Computed values

| Crystal | System | Theory | Remark | ΔE_rxn per molecule (vs uncoated surface + gas, negative if favourable) [eV] | Monolayer formation energy per unit area from the uncoated surface and the gas (negative if favourable) [eV/nm²] | Substrate workfunction (WF) before SAM deposition [eV] |
|---|---|---|---|---|---|---|
| bare TiN(100) | ordered monolayer of the alcohol C12H26O (R-OH → RO* + ½ H2, R = dodecyl), 3.2 molecules per nm², 2 per cell | rev-vdW-DF2 | not checked against measurements | -2.23 | -7.1 | 3.18 |